Relaxed structures from a DFT study of interstitial H near the interface of amorphous ZrO2 on amorphous Al2O3

They can include metastable forms and reference structures, such as a clean host or a free molecule. Learned potentials proposed many of the starting structures, and made any amorphous part.

A periodic cell (Al52HO158Zr40, net moment 1 μB), relaxed in HSE06:
251
Lattice="11 0 0 0 11 0 0 0 23.5601" pbc="T T T"
O 0.731 4.525 0.133
Zr 0.031 6.547 0.256
Zr 1.174 9.516 0.279
Zr 4.632 2.23 0.416
O 6.984 7.264 0.354
O 2.378 0.178 0.478
O 9.579 3.107 0.51
O 3.883 5.377 0.52
Zr 8.096 1.812 0.758
O 8.818 10.906 0.949
O 9.825 8.038 1.132
Zr 8.074 9.052 1.087
Zr 4.467 10.028 1.083
O 1.381 7.663 1.456
O 4.375 7.736 1.469
O 0.851 1.923 1.594
O 7.423 5.056 1.579
O 6.323 9.893 1.774
O 4.335 1.038 1.993
O 4.994 3.615 2.036
Zr 5.312 5.694 2.034
O 10.197 5.657 2.096
O 0.579 10.037 2.138
Zr 10.989 3.752 2.172
O 6.973 1.531 2.494
O 3.172 9.84 2.631
Zr 2.013 0.597 2.726
O 1.646 4.232 3.034
Zr 10.831 8.195 2.992
O 8.441 9.143 3.13
O 6.703 6.739 3.335
Zr 2.928 7.916 3.303
Zr 8.368 5.38 3.378
O 3.906 6.069 3.426
Zr 5.172 2.337 3.607
O 9.514 3.603 3.632
Zr 7.309 10.803 3.626
O 1.213 6.877 4.024
O 3.293 1.547 4.114
O 9.04 0.745 4.195
O 6.955 3.938 4.184
O 9.422 7.017 4.303
O 0.961 0.728 4.449
O 5.991 9.552 4.502
Zr 2.648 4.88 4.59
O 4.421 3.851 4.739
Zr 7.494 7.956 4.856
O 10.989 9.037 4.898
O 6.511 1.401 5.047
Zr 8.36 2.526 5.024
O 3.407 8.407 5.162
Zr 10.364 10.844 5.528
O 1.729 3.338 5.64
O 7.549 6.003 5.68
O 8.443 9.681 5.669
Zr 0.148 7.117 5.79
Zr 2.327 1.375 5.96
Zr 5.873 4.729 6.008
O 1.736 5.821 6.202
Zr 4.766 9.407 6.215
O 4.168 0.391 6.338
O 10.007 1.917 6.294
O 10.255 5.382 6.448
O 4.254 5.896 6.553
O 6.488 8.286 6.625
O 7.784 3.544 6.67
O 1.283 10.861 6.779
O 4.968 3.213 7.209
Zr 0.75 4.118 7.264
O 1.065 8.021 7.395
Zr 5.733 1.332 7.562
Zr 8.492 5.351 7.564
Zr 7.853 9.539 7.644
O 9.926 10.42 7.579
O 7.757 0.773 7.669
Zr 2.906 6.844 7.723
O 1.639 2.327 7.926
O 8.945 7.532 7.877
O 6.457 5.274 7.996
O 3.73 8.706 7.994
O 5.83 10.266 7.993
Zr 9.52 1.58 8.269
O 10.032 3.709 8.421
Zr 0.737 9.82 8.422
O 1.582 5.415 8.577
O 4.016 0.966 8.94
Zr 5.127 4.201 9.038
O 6.167 2.39 9.286
O 0.007 0.725 9.514
O 4.124 6.027 9.476
O 8.636 5.569 9.587
O 8.427 9.466 9.627
Zr 4.309 10.007 9.579
Zr 2.248 1.743 9.794
O 3.251 3.607 9.78
O 2.184 10.396 9.802
Zr 9.408 7.494 9.954
O 0.067 8.684 10.031
O 8.961 2.174 10.132
O 5.78 8.499 10.205
O 2.304 7.368 10.297
Zr 2.179 5.297 10.508
Zr 9.619 4.065 10.627
O 0.842 3.726 10.666
O 5.776 10.957 10.764
O 5.607 4.048 11.086
O 10.606 6.077 11.12
Zr 4.485 7.262 11.116
Zr 5.569 1.9 11.159
Zr 7.265 9.668 11.244
Zr 10.181 0.848 11.46
O 3.659 1.607 11.48
O 3.649 9.094 11.466
O 8.389 7.867 11.616
Zr 1.545 8.925 11.554
O 1.265 1.429 11.768
O 8.211 0.376 11.972
O 8.253 4.472 12.166
O 3.251 5.908 12.225
O 6.155 6.555 12.242
O 10.172 2.727 12.267
Al 6.531 4.825 12.304
O 10.948 10.098 12.299
Al 0.872 3.173 12.383
Al 2.703 1.215 12.943
Al 10.765 6.282 12.877
O 6.451 2.12 12.962
O 1.135 7.456 13.022
Al 7.532 7.361 13.14
O 0.671 4.786 13.235
O 6.961 9.114 13.208
O 2.105 10.463 13.431
Al 8.111 1.353 13.538
O 2.204 2.903 13.556
O 9.097 6.342 13.712
O 4.234 0.648 13.835
Al 2.733 6.59 13.816
O 9.819 0.747 13.868
O 6.615 4.609 14.069
Al 8.406 4.567 14.149
O 3.554 8.183 14.149
Al 0.309 10.666 14.067
Al 5.613 1.527 14.417
Al 3.579 10.016 14.448
O 8.653 2.834 14.466
O 7.018 0.474 14.74
O 4.375 5.842 14.671
Al 1.51 4.09 14.852
O 6.762 7.323 14.92
Al 6.847 9.7 14.87
O 0.862 1.198 15.067
Al 10.23 2.128 15.084
Al 4.898 7.515 15.179
Al 5.392 4.594 15.324
O 1.936 5.835 15.269
O 10.81 9.656 15.438
O 10.823 3.84 15.514
O 5.17 9.499 15.454
O 5.224 2.778 15.618
O 8.221 9.184 15.855
O 8.423 5.222 15.975
O 3.079 10.819 15.977
Al 8.205 7.309 16.067
Al 2.167 1.341 16.231
O 2.368 3.186 16.178
O 9.97 7.094 16.407
O 9.67 1.239 16.503
Al 10.23 5.2 16.628
Al 9.323 10.439 16.563
Al 0.033 8.473 16.735
O 4.276 7.332 16.834
Al 2.245 6.263 17.004
O 5.828 4.896 17.065
Al 4.309 10.297 17.208
Al 5.515 2.371 17.386
O 1.604 7.928 17.388
Al 7.611 4.717 17.524
O 5.341 0.679 17.607
O 7.245 2.879 17.581
O 0.688 5.533 17.579
O 7.339 7.125 17.644
Al 8.548 1.71 17.737
O 8.007 0.048 17.763
O 2.444 1.537 17.942
O 10.327 9.715 17.863
Al 2.494 3.379 17.969
Al 5.592 7.589 17.955
O 9.54 4.399 18.119
O 3.144 5.16 18.076
O 5.485 9.3 18.173
O 2.942 10.068 18.427
O 4.367 3.145 18.57
Al 4.844 4.956 18.611
Al 6.782 10.337 18.766
Al 2.094 8.662 18.93
O 1.12 3.56 19.143
O 9.187 2.053 19.312
Al 0.115 5.076 19.256
O 7.59 5.173 19.276
O 5.253 6.566 19.313
Al 8.026 7.027 19.405
Al 2.63 0.513 19.46
O 7.667 8.937 19.535
Al 10.629 10.376 19.497
O 9.742 6.885 19.684
O 0.812 0.63 19.754
Al 8.772 3.845 19.754
O 0.648 8.989 19.904
O 6.658 0.418 20.245
O 3.016 7.924 20.226
O 1.085 6.231 20.283
Al 0.92 2.309 20.375
O 5.27 4.429 20.421
O 2.685 2.015 20.474
Al 3.906 3.227 20.606
Al 8.24 1.263 20.651
O 10.195 4.239 20.745
Al 10.98 7.565 20.687
O 9.408 10.791 20.671
O 3.715 10.656 20.776
O 7.708 3.005 20.897
Al 5.782 6.083 21.039
Al 2.67 6.324 21.065
O 7.232 7.102 21.078
Al 7.282 8.854 21.237
Al 5.256 0.304 21.438
O 2.948 4.556 21.387
Al 3.977 8.916 21.37
O 5.005 2.232 21.61
O 5.668 9.397 21.654
Al 6.337 3.465 21.787
O 4.431 6.962 21.919
O 0.43 2.447 22.092
O 8.372 1.14 22.42
O 6.498 5.099 22.435
O 0.092 8.062 22.4
Al 9.415 10.724 22.508
Al 10.345 3.878 22.555
O 8.337 9.294 22.561
O 2.054 6.416 22.794
O 9.418 5.515 22.943
O 0.112 10.973 22.959
O 3.205 8.905 23.073
O 5.125 0.353 23.231
Al 2.507 4.566 23.161
H 6.391 7.504 23.194
Al 1.274 1.531 23.432
O 2.778 2.798 23.449
O 6.547 2.782 23.486
Al 7.762 5.643 23.504
Al 3.557 7.104 23.547

A periodic cell (Al104HO316Zr80, net moment 1 μB), relaxed in HSE06:
501
Lattice="11 11 0 -11 11 0 0 0 23.5601" pbc="T T T"
O 0.726 4.501 0.142
O 0.735 15.513 0.148
Al 3.266 18.153 0.082
Zr 0.033 17.54 0.159
Zr 0.02 6.515 0.267
Zr 1.176 9.493 0.281
Zr 4.629 13.209 0.427
Zr -6.346 13.27 0.423
Zr 1.011 20.436 0.371
O -1.38 3.052 0.531
O 3.893 5.319 0.501
O -4.044 7.244 0.518
O 7.135 7.237 0.459
O 2.363 11.162 0.511
O -1.355 14.102 0.53
O -8.718 11.085 0.559
O 3.745 16.448 0.556
Zr -2.819 12.788 0.753
Zr 8.112 12.793 0.796
O -2.236 10.842 0.875
Zr 8.045 8.874 1.037
Zr -6.763 10.015 0.95
O -0.909 19.265 1.049
O -1.224 8.024 1.11
Zr -3.043 8.909 1.058
Zr 4.463 9.98 1.053
O 1.642 18.569 1.241
O -6.647 7.848 1.408
O 8.541 10.929 1.408
O 1.315 7.689 1.46
O 4.332 7.693 1.461
O -3.575 4.988 1.558
H -4.604 10.988 1.637
O 0.903 12.957 1.634
O -3.55 15.967 1.579
O 0.863 1.895 1.662
O 6.286 9.741 1.732
O -4.781 10.026 1.717
Zr -5.621 5.795 1.851
O -6.755 12.041 1.924
Zr 5.368 5.64 1.983
O 4.345 12.008 1.997
O 4.998 14.641 1.982
O -0.815 5.624 2.09
O -5.956 14.588 2.051
O -0.749 16.853 2.096
Zr 0.009 3.745 2.215
O 0.568 10.016 2.219
Zr 0.071 14.823 2.155
O -4 12.43 2.434
O 0.689 20.821 2.364
O 3.173 9.786 2.633
O 6.96 12.61 2.591
O -7.735 9.861 2.712
Zr 2.067 11.611 2.737
Zr -8.956 11.571 2.785
Zr -0.383 8.326 2.956
O 1.637 4.286 3.113
O 8.487 8.92 3.1
O -2.577 9.11 3.092
O 1.658 15.321 3.097
Zr -0.312 19.043 3.067
Zr 2.97 7.844 3.247
Zr -2.654 5.335 3.328
O -4.291 6.705 3.335
Zr 3.033 18.923 3.296
O 3.906 6.043 3.39
Zr 7.429 10.756 3.351
Zr -2.653 16.344 3.365
O 3.989 17.141 3.364
O -4.329 17.644 3.388
O -1.499 3.549 3.624
Zr -5.752 13.161 3.581
Zr 5.183 13.396 3.595
O -1.41 14.641 3.578
O 1.15 7.229 3.934
Zr -3.702 10.837 3.858
O 1.309 18.063 3.857
O -7.709 12.527 4.124
O 3.3 12.591 4.099
O -1.889 11.827 4.209
O -3.921 14.917 4.212
O 6.971 14.945 4.2
O -1.586 7.011 4.279
O 8.982 11.65 4.303
O -1.583 17.944 4.381
O -5.026 9.406 4.481
O 6.127 9.626 4.484
O -10.025 11.7 4.496
O 0.998 11.743 4.454
Zr 2.823 4.746 4.634
Zr 2.7 16.005 4.634
O -6.454 14.752 4.748
O 4.431 14.919 4.695
Zr -3.52 7.925 4.841
Zr 7.481 7.931 4.892
O -0.167 9.075 4.915
O -0.04 19.94 4.956
O 3.514 8.354 5.093
Zr 8.325 13.499 5.057
Zr -2.507 13.577 5.051
O -7.565 8.355 5.203
O -4.369 12.444 5.172
O 6.411 12.565 5.219
Zr -0.611 10.9 5.54
O -2.653 9.794 5.629
Zr 10.41 10.796 5.556
O 1.8 3.303 5.673
O -3.455 6.011 5.691
O 8.591 9.48 5.743
O 1.848 14.409 5.666
Zr 0.14 7.157 5.764
O -3.457 17.001 5.76
O 1.742 5.858 6.03
Zr -8.627 12.34 6
Zr 2.339 12.407 5.956
Zr -5.058 15.656 6.011
Zr 5.866 15.747 5.975
Zr 4.796 9.456 6.145
Zr -0.119 18.148 6.109
Zr -6.202 9.382 6.223
O 1.581 16.935 6.154
O -0.964 1.952 6.279
O -6.778 11.381 6.307
O 4.134 11.406 6.295
O -0.904 12.978 6.34
O -0.795 16.15 6.303
O -0.729 5.425 6.444
O 4.145 16.879 6.441
O 4.246 5.812 6.451
O -3.203 3.568 6.69
O -4.48 8.275 6.653
O 6.495 8.34 6.653
O -3.235 14.477 6.729
O -9.691 10.84 6.804
O 1.294 10.872 6.769
Zr 0.757 4.136 7.218
O -6.041 14.203 7.239
O 4.907 14.276 7.186
Zr 0.745 15.109 7.224
O 1.105 8.032 7.337
Zr 5.74 12.423 7.43
Zr -2.516 5.383 7.544
Zr -5.203 12.349 7.538
O 1.103 19.095 7.466
Zr 2.958 6.851 7.597
Zr -3.13 9.548 7.642
Zr 7.815 9.727 7.587
O -1.06 10.414 7.558
O 9.934 10.486 7.608
O 7.788 11.833 7.604
Zr -2.465 16.247 7.583
O -3.193 11.769 7.724
Zr 2.867 17.888 7.659
O -1.547 18.252 7.706
O -2.019 7.566 7.846
O 1.608 2.332 7.937
O 3.776 8.714 7.922
O 5.82 10.368 7.913
O 1.603 13.319 7.919
O -4.578 5.322 7.957
O -7.228 8.7 8.002
O -5.141 10.284 7.987
O -4.521 16.257 8.007
Zr -1.422 1.641 8.252
Zr -1.45 12.582 8.302
O -0.931 3.747 8.41
Zr 0.751 9.821 8.407
O 1.646 5.441 8.475
O -0.974 14.735 8.46
O 1.574 16.431 8.533
Zr 0.746 20.873 8.491
O -6.99 11.969 8.9
O 4.01 12.004 8.905
Zr -5.855 15.201 9.047
Zr 5.119 15.232 9.018
O 6.177 13.425 9.21
O -4.81 13.386 9.29
O 4.133 6.058 9.425
O 4.102 17.053 9.441
O 0.025 0.752 9.523
O 8.37 9.248 9.47
Zr 4.321 10.041 9.525
O -0.001 11.695 9.524
O -2.368 5.598 9.563
O -2.56 9.47 9.631
Zr -6.67 10.022 9.571
O -2.387 16.582 9.607
O 3.255 3.636 9.765
O -8.794 10.414 9.831
O 2.204 10.404 9.761
Zr -8.709 12.776 9.785
Zr 2.268 12.761 9.775
O 3.251 14.625 9.769
Zr -1.585 7.516 9.95
Zr -1.518 18.434 9.941
O 0.084 8.687 10.013
O -2.024 2.206 10.111
O 0.065 19.713 10.061
O -5.201 8.505 10.195
O 5.775 8.519 10.163
O -2.025 13.174 10.151
O 2.317 7.398 10.3
O 2.289 18.389 10.312
Zr 2.197 5.341 10.451
Zr 2.174 16.325 10.479
Zr -1.365 4.099 10.615
Zr -1.368 15.06 10.643
O 0.855 3.788 10.654
O 5.839 10.966 10.675
O 0.852 14.74 10.658
O -5.214 10.96 10.755
O -0.395 6.103 11.11
Zr -6.507 7.267 11.093
Zr 4.485 7.292 11.084
Zr 5.599 12.904 11.087
O -5.383 15.049 11.088
O 5.625 15.058 11.054
O -0.358 17.074 11.117
Zr 7.293 9.633 11.184
Zr -3.729 9.666 11.248
Zr -5.367 12.902 11.177
O 3.667 9.132 11.434
Zr -0.788 0.887 11.46
O -7.324 9.098 11.464
Zr -0.811 11.847 11.478
O -7.286 12.638 11.472
O 3.698 12.593 11.459
O -2.598 7.876 11.621
Zr 1.562 8.944 11.551
O -2.538 18.878 11.603
Zr 1.572 19.941 11.581
O 1.309 1.476 11.742
O 1.291 12.436 11.742
O 8.247 11.343 11.907
O -2.795 11.387 11.971
O -2.733 4.484 12.136
O -0.798 2.762 12.246
O 3.263 5.912 12.192
O -4.835 6.568 12.222
O 6.184 6.579 12.195
O -2.738 15.467 12.157
O 3.262 16.911 12.207
Al -4.454 4.839 12.273
O -0.048 10.097 12.296
O -0.804 13.735 12.267
Al -4.457 15.85 12.287
O -0.022 21.137 12.283
Al 0.903 3.215 12.367
Al 0.897 14.177 12.373
Al -0.222 6.298 12.871
Al -8.26 12.245 12.924
Al 2.729 12.214 12.92
O 6.463 13.1 12.907
Al -0.207 17.281 12.886
O 1.15 7.469 13.008
O -4.529 13.13 12.989
O 1.148 18.463 13.031
Al -3.462 7.363 13.146
O 6.962 9.118 13.146
Al -3.438 18.366 13.114
O 0.68 4.806 13.24
O -4.029 9.118 13.215
O 0.692 15.784 13.231
O -8.878 10.489 13.402
O 2.108 10.47 13.411
Al 8.113 12.349 13.492
Al -2.885 12.353 13.548
O 2.216 2.917 13.557
O 2.215 13.886 13.553
O -1.891 6.339 13.703
O -1.882 17.333 13.692
Al 2.755 6.59 13.801
O 4.234 11.65 13.84
O -6.752 11.659 13.838
O 9.828 11.769 13.83
Al 2.765 17.586 13.814
O -1.167 11.752 13.85
O -4.367 4.635 14.036
Al -10.675 10.694 14.049
O -4.368 15.65 14.049
Al -2.58 4.576 14.131
O 3.562 8.192 14.125
Al 0.317 10.665 14.074
Al -2.582 15.567 14.134
O -7.446 8.195 14.154
O -2.349 2.838 14.428
Al -7.422 10.026 14.436
Al 3.579 10.017 14.437
Al -5.378 12.533 14.444
Al 5.623 12.536 14.39
O -2.338 13.837 14.463
O 4.388 5.876 14.655
O -3.968 11.474 14.75
O 7.032 11.472 14.692
O 4.394 16.877 14.663
Al 6.854 9.7 14.821
Al 1.511 4.093 14.854
O -4.229 7.323 14.927
O 6.785 7.342 14.888
Al -4.145 9.705 14.878
Al 1.527 15.07 14.851
O 0.846 1.208 15.077
Al -0.785 2.135 15.078
O 0.852 12.185 15.093
Al -0.77 13.118 15.094
Al -6.093 7.544 15.197
Al 4.914 7.547 15.171
O 1.951 5.838 15.263
Al -5.592 15.633 15.301
Al 5.416 15.629 15.296
O 1.962 16.813 15.256
O 5.186 9.501 15.422
O -0.196 9.644 15.432
O -0.189 20.655 15.384
O -0.181 3.841 15.51
O -5.826 9.506 15.451
O 5.229 13.832 15.54
O -0.165 14.825 15.502
O -5.778 13.841 15.571
O 8.231 9.188 15.806
O -2.782 9.175 15.869
O -2.576 5.213 15.974
O -7.955 10.799 15.954
O 3.045 10.766 15.969
O -2.57 16.219 15.964
Al -2.802 7.303 16.097
Al -2.788 18.316 16.059
O 2.371 3.193 16.178
Al -8.829 12.34 16.227
Al 2.18 12.315 16.235
O 2.386 14.168 16.178
O -1.031 7.086 16.415
O -1.018 18.089 16.37
Al 9.318 10.43 16.523
O -1.387 12.208 16.485
O 9.614 12.23 16.479
Al -0.773 5.191 16.634
Al -1.677 10.412 16.575
Al -0.766 16.186 16.607
Al 0.039 8.463 16.73
Al 0.049 19.468 16.669
O 4.335 7.378 16.835
O -6.683 7.356 16.858
Al 2.227 6.252 17.002
Al 2.24 17.24 16.994
O -5.155 15.896 17.055
O 5.831 15.879 17.06
Al -6.666 10.313 17.169
Al 4.331 10.304 17.186
Al -5.508 13.426 17.336
Al 5.484 13.426 17.313
O 1.614 18.919 17.326
O 1.611 7.92 17.377
O -5.728 11.753 17.417
O 5.259 11.754 17.42
Al -3.381 4.673 17.509
O 7.229 13.858 17.525
Al -3.372 15.669 17.497
O 0.694 16.507 17.548
O 0.689 5.522 17.581
O -3.759 13.855 17.553
O -3.633 18.172 17.648
O -3.656 7.122 17.678
Al -2.494 12.657 17.742
Al 8.487 12.664 17.73
O -2.989 10.98 17.827
O 8.008 10.984 17.785
O -0.653 20.715 17.8
O -0.659 9.702 17.867
O -8.569 12.543 17.937
O 2.435 12.524 17.946
Al 2.506 3.384 17.969
Al -5.393 7.619 18.005
Al 5.628 7.634 17.972
Al 2.503 14.369 17.971
O -1.443 4.381 18.126
O 3.162 5.187 18.073
O -1.442 15.361 18.096
O 3.161 16.165 18.073
O -5.474 9.349 18.183
O 5.543 9.358 18.193
O -8.039 10.077 18.39
O 2.968 10.051 18.424
Al 4.867 4.989 18.612
O -6.634 14.168 18.564
O 4.374 14.156 18.579
Al 4.868 15.972 18.626
Al 2.098 8.653 18.92
Al -4.122 10.216 18.891
Al 6.899 10.235 18.882
Al 2.114 19.662 18.859
O 1.126 14.542 19.139
O 1.142 3.562 19.154
O -3.396 16.136 19.234
Al 0.109 16.052 19.224
O -1.906 2.053 19.307
O -3.416 5.104 19.257
Al 0.113 5.06 19.262
O 5.312 6.593 19.326
O -1.815 13.018 19.296
O -5.72 6.572 19.358
Al -8.357 11.511 19.442
Al -2.97 17.961 19.416
Al -0.332 21.382 19.412
Al -3.008 6.929 19.465
Al -0.365 10.358 19.514
Al 2.641 11.495 19.454
O -1.242 17.824 19.633
O -1.279 6.828 19.725
O -3.375 8.803 19.669
O 7.697 8.854 19.664
Al -2.217 14.81 19.735
Al -2.219 3.825 19.772
O -10.178 11.638 19.754
O 0.825 11.607 19.772
O 0.656 19.983 19.828
O 0.646 8.959 19.9
O 3.014 18.911 20.144
O 3.011 7.902 20.211
O 1.108 17.216 20.187
O 1.076 6.214 20.294
O -4.338 11.39 20.264
O 6.672 11.421 20.255
Al 0.958 2.318 20.398
Al 0.95 13.294 20.378
O -5.723 15.44 20.412
O 5.31 15.418 20.445
O -8.287 13.007 20.464
O 2.711 12.995 20.464
O 9.421 10.796 20.56
Al -7.071 14.228 20.589
Al 3.941 14.203 20.581
Al 0.006 18.542 20.596
Al -0.032 7.545 20.697
O -1.598 10.74 20.68
Al -2.741 12.236 20.651
Al 8.224 12.281 20.697
O -0.802 15.21 20.74
O -0.779 4.194 20.753
O -7.301 10.637 20.755
O 3.718 10.632 20.776
O -3.297 13.986 20.867
O 7.785 14.027 21.036
Al 2.68 17.305 21.004
Al 5.774 6.056 21.092
Al 2.663 6.304 21.066
O -3.71 17.973 21.127
Al -5.322 6.068 21.169
O -3.773 6.938 21.178
Al -7.078 8.872 21.35
O 2.971 15.527 21.35
O 2.941 4.53 21.386
Al -3.805 8.681 21.374
Al 7.257 8.7 21.366
Al 3.973 8.892 21.355
Al -5.764 11.274 21.427
Al 5.258 11.279 21.438
O 5.667 9.363 21.639
O -5.987 13.235 21.611
O 5.028 13.209 21.604
O -5.39 9.36 21.663
Al -4.637 14.429 21.805
Al 6.339 14.456 21.838
O 4.396 6.929 21.892
O -6.712 6.959 21.922
O 0.435 2.403 22.113
O 0.455 13.432 22.097
Al 9.484 10.645 22.306
O 0.042 19.053 22.303
O 0.099 8.048 22.414
O -2.534 12.173 22.401
O 8.419 12.019 22.477
O -4.552 16.048 22.495
Al -0.675 3.85 22.574
O -4.657 5.06 22.587
O -2.684 9.227 22.573
O 8.38 9.3 22.586
Al -1.617 10.673 22.551
Al -0.652 14.847 22.55
O 1.937 17.348 22.66
O 2.049 6.388 22.809
O -1.581 16.485 22.947
O -1.611 5.496 22.954
O -7.955 8.927 23.005
O 0.1 10.942 22.998
O 3.191 8.88 23.063
Al 2.501 15.558 23.117
O 0.009 21.957 23.073
Al 2.496 4.528 23.154
O 5.103 11.315 23.225
O -5.934 11.352 23.215
O 2.784 13.791 23.437
Al 1.257 1.521 23.492
Al -3.292 5.746 23.487
Al 3.58 7.055 23.521
Al 1.279 12.531 23.455
O -4.399 13.705 23.479
O 6.553 13.686 23.499
O -8.243 13.754 23.465
Al -3.257 16.679 23.5
